Simulation summary

compound & case & method & remark & result \\
\hline
gas-phase reaction SiH3CH3 → SiH2CH3 + H & - & r²SCAN-D4//PBE0-D3(BJ) & not checked against measurements & enthalpy change for the reaction at 298 K 369.2 kJ mol⁻¹ \\
gas-phase reaction Al(CH3)ClF → Al(CH3)F + Cl & - & optB88-vdW//PBE0-D3(BJ) & not checked against measurements & enthalpy change for the reaction at 298 K 477.1 kJ mol⁻¹ \\
the gas-phase reaction MoO2Br2 + Si(NH2)4 → MoO(OSi(NH2)3)(NH2)Br2 & second reactant: a molecular model of an amino group; surface modeled: silicon nitride & r²SCAN-D4//ωB97X-D3(BJ) (ωB97X-V for some structures) & not checked against measurements; the new group bends back onto the metal, which a surface may not allow & molar reaction enthalpy Δ$_{r}$H at T = 298 K -64.1 kJ mol⁻¹ \\
the gas-phase reaction HfCl4 + SiF(OSiH3)3 → HfCl3F + SiCl(OSiH3)3 & second reactant: a molecular model of a fluoride; surface modeled: silica & ωB97M-V//ωB97X-D3(BJ) & not checked against measurements & molar reaction enthalpy Δ$_{r}$H at T = 298 K 27.2 kJ mol⁻¹; ΔG$_{r}$ at 1 bar and 100 °C 15.7 kJ mol⁻¹; ΔG$_{r}$ at 1 bar and 200 °C 12.9 kJ mol⁻¹; ΔG$_{r}$ at 1 bar and 300 °C 10.2 kJ mol⁻¹; ΔG$_{r}$ at 1 bar and 400 °C 7.4 kJ mol⁻¹ \\
gas-phase reaction W(NMe2)5 → WH(NMe2)4 + MeN=CH2 & - & PBE0-D3(BJ) & not checked against measurements & ΔH(298 K) of reaction 135.2 kJ mol⁻¹; molar reaction entropy Δ_rS_m at 298 K and 1 bar 189 J/(mol K) \\
the gas-phase insertion ZnCl2 + SiF2 → Zn(SiClF2)Cl & - & PW6B95-D3(BJ)//ωB97X-D3(BJ) & - & molar reaction enthalpy Δ$_{r}$H at T = 298 K -138.0 kJ mol⁻¹ \\
gas-phase reaction RuCl3 → RuCl2 + Cl & - & CCSD(T)//PBE0-D3(BJ) & not checked against measurements; the program warned about an electronic state; spin-orbit coupling is treated only roughly & enthalpy change for the reaction at 298 K 209.8 kJ mol⁻¹ \\
gas-phase silyl group transfer between HfCl$_{4}$ and SiH$_{4}$ producing Hf(SiH$_{3}$)Cl$_{3}$ and HCl & - & ωB97M-V//ωB97X-D3(BJ) & not checked against measurements & molar reaction enthalpy Δ$_{r}$H at T = 298 K 201.7 kJ mol⁻¹; ΔG$_{r}$ at 1 bar and 100 °C 193.4 kJ mol⁻¹; ΔG$_{r}$ at 1 bar and 200 °C 191.5 kJ mol⁻¹; ΔG$_{r}$ at 1 bar and 300 °C 189.4 kJ mol⁻¹; ΔG$_{r}$ at 1 bar and 400 °C 187.3 kJ mol⁻¹ \\
vapor-phase oxidative addition (OA) step Co(CH$_{2}$CHCH$_{2}$)(CO)$_{2}$ + NH$_{3}$ → CoH(CH$_{2}$CHCH$_{2}$)(NH$_{2}$)(CO)$_{2}$ & - & r²SCAN-D4//ωB97X-D3(BJ) & the same calculation in ωB97M-V missed its lab check on transition metals' reaction enthalpies; a species has a lower, rearranged form & molar reaction enthalpy Δ$_{r}$H at T = 298 K 97.9 kJ mol⁻¹ \\
the gas-phase reaction MoF3 → MoF2 + F & - & rev-vdW-DF2//PBE0-D3(BJ) & - & enthalpy change for the reaction at 298 K 568.0 kJ mol⁻¹ \\
the gas-phase abstraction SiHF3 + H → SiF3 + H2 & - & r²SCAN-D4//ωB97X-D3(BJ) & - & molar reaction enthalpy Δ$_{r}$H at T = 298 K -29.1 kJ mol⁻¹ \\
the gas-phase silylation WH2Cp2 + SiH2Cl2 → WH(SiHCl2)Cp2 + H2 & - & PBE0-D3(BJ)//ωB97X-D3(BJ) & not checked against measurements & molar reaction enthalpy Δ$_{r}$H at T = 298 K -66.9 kJ mol⁻¹ \\